Computed values

* bare (001) surface of monoclinic HfO$_{2}$, C atom (bonded to 2 H, C and Ga, and to Hf of the surface) of intact adsorbed GaEt3, adsorbate coverage of 0.95 per nm²: r2SCAN ΔSCF on r2SCAN+rVV10 geometries (remark: its lab check passed, but had no case like this; the surface is metastable, as it has a lower form) C 1s BE (vs. E$_{vac}$ of the adsorbate-free surface, one-point calibration to experiment) 289.27 eV
* aqueous [Ni(NH2OH)(OH)(H2O)4]⁺, octahedral, triplet, ligand bound by 1 amine N, protonated at O on N; ligand, in any protonation state: hydroxylamine: B3LYP-D4/C-PCM with 12 explicit outer waters mean length of the Ni–N bonds to the ligand's amine donors 2.112 Å, mean Ni–OH bond distance 2.054 Å, average Ni–OH₂ bond length 2.135 Å, number of solute–H···OH₂ hydrogen bonds to the outer waters 9, no. of H-bonds accepted from outer H₂O 6